Calculated properties

Task: estimate the linear response in r2SCAN result for Tb2Al in Pnma.
Answer: dimensionless e-ph coupling constant 0.57

Q: What does HSE give for tetragonal NiO4Ta in I41md (temperature: 300)?
A: The four-phonon scattering fraction for heat-carrying phonons at room temperature (BTE, HSE06) is 5.2 % and the phonon mean free path at 50% cumulative lattice thermal conductivity at room temperature (BTE, HSE06) is 65.6 nm.

Task: estimate the HSE result for ScAl3O6 in Cm.
Answer: calculated band gap 6.13 eV

Q: What does time-dependent r2SCAN give for cubic ReRuSi2 in Fm-3m?
A: The energy loss at the strongest EEL peak by time-dependent density functional theory is 24.9 eV.

Task: estimate the r²SCAN result for hexagonal AlNTi2 in P63/mmc.
Answer: transport spin polarisation Pt (negative for minority spin) 0.00 %, lowest plasma frequency ωp along any direction 3.54 eV, largest plasma energy ħω_p along any direction 4.14 eV, ρλ 13.8 10⁻¹⁶ Ω m², ρ × λ (best axis) 13.6 10⁻¹⁶ Ω m² and worst-axis ρλ product 14.2 10⁻¹⁶ Ω m²

Task: estimate the r²SCAN result for tetragonal BrLaO in P4/nmm (remark: without LO-TO splitting).
Answer: ω_max(Γ) 455 cm^-1

Task: estimate the r²SCAN result for ZnIn(AsO4)F2 in Pna21.
Answer: frequency of the most intense Raman mode above 50 cm⁻¹ 831 cm^-1, differential Raman cross-section per unit volume of the most intense peak above 50 cm⁻¹ 132.7 10⁻⁹ per cm and steradian, total Raman scattering efficiency above 50 cm⁻¹ (excluding LO modes) 447.8 10⁻⁹ per cm and steradian, area fraction of the strongest peak in the Raman spectrum 30 % and frequency of the highest optical mode at q = 0 neglecting LO–TO splitting 852 cm^-1

Task: estimate the r²SCAN result for anticotunnite Li2O.
Answer: net spin moment 0.00 Bohr magnetons per atom

Q: What does HSE give for La3Sc2Al3O12 in Ia-3d?
A: The calculated band gap is 5.36 eV.

Q: What does r2SCAN+rVV10 give for orthorhombic AsBr2GaHg in Fddd?
A: The atomic volume is 28.4 A^3/atom.

Q: What does r²SCAN give for the (1 1 6) tetragonal Al4CuLi surface in I4/mmm?
A: The surface energy γ is 0.83 J m-2.

Q: What does r²SCAN give for hexagonal Co6MgSi6 in P6/mmm?
A: The formation enthalpy is -0.33 eV per atom.

Q: What does r²SCAN give for the (20-25) rhombohedral CaNd3Sc4Te8 surface in R3m?
A: The surface energy γ is 0.52 J m-2.

Q: What does r2SCAN+rVV10 give for the (10-10) hexagonal InNdO3 surface in P63cm?
A: The surface energy γ is 1.28 J m-2.

Q: What does r²SCAN give for orthorhombic BrCl2RbZn in Pnma?
A: The net spin moment is 0.00 Bohr magnetons per atom.

Q: What does HSE06+D3 give for orthorhombic IrLaSSe2 in Pnma?
A: The calculated lowest direct bandgap is 1.43 eV, the calculated band gap with SOC is 1.33 eV, the theoretical density is 8.54 g/cm3 and the formation energy with respect to competing phases is -10 meV per atom.

Q: What does r²SCAN give for YFeCoSi2 in I-4m2?
A: The formation enthalpy is -0.65 eV per atom.

Task: estimate the r2SCAN+rVV10 result for the (3 3 1) cubic RuTeTi surface in F-43m (remark: may be polar).
Answer: surface energy γ 1.84 J m-2

Q: What does r²SCAN give for orthorhombic O4PbRh2 in Pmmn?
A: The calculated lowest direct bandgap is 1.06 eV.

Q: What does strained cells' stresses (r2SCAN+rVV10) give for monoclinic BaSe2 in C2/c (temperature: 600, bands: hse06, carriers: electrons, doping: 19)?
A: The longitudinal modulus CL as entered in AMSET is 53 GPa.

Q: What does HSEsol give for triclinic As5Cd2GaSSi2Zn in P1?
A: The calculated lowest direct bandgap is 1.56 eV, the calculated band gap with SOC is 1.49 eV and the formation energy with respect to competing phases is 20 meV per atom.

Q: What does r²SCAN give for hexagonal CuSc2Si3 in P-6m2?
A: The net spin moment is 0.00 Bohr magnetons per atom.

Task: estimate the r2SCAN+rVV10 with the gap of HSE06, with independent particles result for hexagonal S6Th2Zr in P-62m.
Answer: largest principal static electronic refractive index n(0) 3.09 and E0 (Wemple-DiDomenico model) 3.7 eV

Task: estimate the r2SCAN, with independent particles result for rhombohedral Hf2N2Zr in R3m.
Answer: 193 nm k value of the film 1.77 and Re(ñ) of the film at 193 nm 2.38

Task: estimate the r2SCAN+D4 result for monoclinic CIY in C2/m.
Answer: formation energy with respect to competing phases -12 meV per atom

Task: estimate the the Bethe-Salpeter equation for an X-ray absorption spectrum (on r2SCAN's bands) result for rhombohedral F12S2Si in R-3.
Answer: S K-edge XANES first-peak cross section (BSE) 1.52 Mb

Q: What does HSE give for MoSi2 in Fddd?
A: The calculated band gap is 0.00 eV.

Q: What does HSE give for rhombohedral GeMg3Te4 in R-3m?
A: The calculated lowest direct bandgap is 1.73 eV.

Task: estimate the r2SCANh result for orthorhombic AsPtSb in Pca21.
Answer: calculated lowest direct bandgap 0.96 eV, theoretical density 10.72 g/cm3 and formation energy with respect to competing phases 25 meV per atom

Q: What does r²SCAN give for CaPdO3 in Cmcm?
A: The theoretical density is 5.76 g/cm3, the formation energy with respect to competing phases is 8 meV per atom and the atomization energy per atom is 4.62 eV per atom.

Q: What does r²SCAN give for MnP-type IrSi in Pnma?
A: The upshift of the highest-wavenumber Raman line at 1% compressive linear strain is 32.9 cm^-1.

Q: What does r2SCAN+rVV10 give for trigonal BrHMgO in P-3m1?
A: The calculated band gap is 2.18 eV.